{"formula": "ZnSeF", "sg": "C2", "case": "(100) surface, 13.6 Å film", "xc": "r2SCAN meta-GGA", "ionization energy [eV]": 6.01}
{"formula": "CuIrS2", "case": "(11-20) slab, slab thickness of about 14 Å, indexed in the ordered cell, Ir atoms nearest the surface replaced with Rh", "xc": "DFT (PBEsol)", "ionization energy [eV]": 5.27}
{"formula": "Na4TlI5", "sg": "Immm", "case": "(0 1 0) slab, slab thickness = 13.2 Å", "xc": "DFT (PBEsol)", "ionization energy [eV]": 5.50}
{"formula": "double perovskite Ba2CdTeO6", "case": "(1 1 0) slab, slab thickness = 11.8 Å", "xc": "r2SCAN meta-GGA", "ionization energy [eV]": 5.93}
{"formula": "As2O3", "case": "Ge_As center (site 2 of 2) in a sheet, 1 out of 8", "xc": "DFT (PBEsol)", "remark": "doubtful", "ionization energy [eV]": 5.73}
{"formula": "RhTaO4", "sg": "P2/c", "case": "(0 0 1) slab, slab thickness = 7.7 Å", "xc": "BEEF-vdW", "ionization energy [eV]": 6.00}
{"formula": "MgZnO2", "sg": "Pna21", "case": "(1 0 0) slab, slab thickness = 11.3 Å", "xc": "HSE06 hybrid DFT", "ionization energy [eV]": 6.55}
{"formula": "SrN6", "sg": "Fddd", "case": "(010) surface, 8.6 Å film", "xc": "TPSS", "ionization energy [eV]": 5.54}